{"compound": "Si", "space_group": "Fd-3m", "system": "As migration by the interstitial mechanism, diamond-cubic, charge +1", "method": "DFT-r2SCAN", "remark": "In r2SCAN a form with the displaced host atom further from the guest, or the host further rearranged, lies up to 0.1 eV below the lowest compact form", "migration barrier for 3D diffusion [eV]": 0.11}
{"compound": "OZn", "system": "migration of the vanadium interstitial, triply positive, unpaired electrons: 2", "method": "CCSD(T) embedded in RPA+", "remark": "In r2SCAN a form with the displaced host atom further from the guest, or the host further rearranged, lies up to 0.3 eV below the lowest compact form; this method missed its lab check", "activation energy for 3D migration [eV]": 1.32}
{"compound": "bixbyite In₂O₃", "system": "migration of the B interstitial, triply positive", "method": "RPA+ on r2SCAN's orbitals", "remark": "this method missed its lab check", "activation energy for 3D migration [eV]": 1.85}
{"compound": "anatase O₂Ti", "space_group": "I4₁/amd, tetragonal", "system": "migration of the In interstitial, triply positive", "method": "DFT-HSE06", "migration barrier for 3D diffusion [eV]": 1.04}
{"compound": "GaP", "system": "Ru migration by the interstitial mechanism, zinc-blende, charge 0, unpaired electrons: 2", "method": "RPA+ on HSE06's orbitals", "activation energy for 3D migration [eV]": 0.93}
{"compound": "garnet Al₅O₁₂Y₃", "space_group": "Ia-3d, cubic", "system": "migration of the Cl interstitial, singly negative", "method": "DFT-HSE06", "remark": "In r2SCAN a form with the displaced host atom further from the guest, or the host further rearranged, lies up to 0.7 eV below the lowest compact form", "Em along [1 -1 1] [eV]": 0.98}
{"compound": "Ge", "system": "migration of the Ni interstitial, net charge 0", "method": "RPA+ on r2SCAN's orbitals", "activation energy for 3D migration [eV]": 0.30}
{"compound": "fluorite-type CaF₂", "space_group": "Fm-3m, cubic", "system": "v_Ca-mediated Sn_Ca diffusion, net charge 0", "method": "DFT-HSE06", "migration barrier for 3D diffusion [eV]": 1.68, "energy of the highest saddle point for an impurity jump [eV]": 1.31}